Calculated properties

[PBE0-D3(BJ)] the gas-phase reaction Ti(iPr)Cl3 → TiCl3 + iPr: reactant Ti-C distance to the leaving group = 2.029 Å, Σ(Wiberg-Mayer bond orders) to the leaving ligand = 0.90, compliance-based force constant of the bond that breaks = 196 N/m, total Bader charge of the departing ligand in the reactant complex = -0.26 e, non-ZPE-corrected dissociation energy to fragments in their unrelaxed geometries = 237 kJ mol⁻¹
[HSE06 on r2SCAN+rVV10 geometries] TiO2:Ba,H (rutile, 1 Ba_Ti + 2 H_i in 16 f.u.), energetically preferred among sampled configurations, mechanically free, P1 structure (remark: not checked against measurements; the rutile cell is partly reconstructed; the rutile cell can't hold a distortion that may lower it): calculated E_gap = 3.7 eV
[DD-PBE0 on r2SCAN+rVV10 geometries] anatase TiO2 with 2 Al for Ti and 1 O vacancy in 16 formula units, one quasi-random cell, stress-free, space group P1 (remark: not checked against measurements): calculated E_gap = 3.9 eV
[RPBE] cluster of 5 Ta atoms on Mo(110), most stable cluster geometry obtained, surface reaction not included (remark: the same calculation in r2SCAN+rVV10 missed its lab check): cluster binding energy per atom vs. separated adatoms on the surface (positive = bound) = 0.57 eV, single-atom removal energy, referenced to an isolated adatom on the surface = 0.49 eV, energy per atom relative to the bulk metal = 0.50 eV, average binding energy per atom of the supported cluster, free-atom reference (positive = bound) = 6.98 eV, dissociation energy into adsorbed 3-atom and 2-atom clusters = 0.97 eV